Computed values

[r2SCAN] Ca7Sn16ReO32 (space group Cm, #8): enthalpy of formation = -2.0 eV per atom
[r²SCAN+rVV10] TlYTe2 (space group R-3m), neutral Te vacancy, Te-rich: formation energy = 3.9 eV